Calculated properties

We ran optB86b-vdW on a 5-layer stack of BN in Ab Bc Ca Ac Ba stacking (sites lettered from the bottom, anions in capitals) (remark: not checked against measurements) and found that its interlayer gap d between layers 1 and 2 from the bottom, measured between facing atomic planes is 3.259 angstrom, its interlayer gap d between layers 2 and 3 from the bottom, measured between facing atomic planes is 3.251 angstrom, its interlayer gap d between layers 3 and 4 from the bottom, measured between facing atomic planes is 3.268 angstrom and its interlayer gap d between layers 4 and 5 from the bottom, measured between facing atomic planes is 3.260 angstrom.
When a 5-layer stack of WS2 in AbA BcB CaC BcB CbC stacking (sites lettered from the bottom, anions in capitals) is calculated with r2SCAN+rVV10, the interlayer gap d between layers 1 and 2 from the bottom, measured between facing atomic planes is 3.129 angstrom, the interlayer gap d between layers 2 and 3 from the bottom, measured between facing atomic planes is 3.119 angstrom, the interlayer gap d between layers 3 and 4 from the bottom, measured between facing atomic planes is 3.120 angstrom and the interlayer gap d between layers 4 and 5 from the bottom, measured between facing atomic planes is 3.138 angstrom.